Computed values

a slab model of the monoclinic ZrO2 (-111) surface (P21/c, free-standing, 6 cation layers) (no surface passivation, Sr incorporated mid-film on Zr sites, 1 per 44 Å² cell along with 1 oxygen vacancy) was studied in one-shot HSE06 on r2SCAN+rVV10 orbitals and geometries (remark: not checked against measurements), where its solution energy (taking up rock-salt SrO and giving off monoclinic ZrO2) equals 1.453 eV per Sr.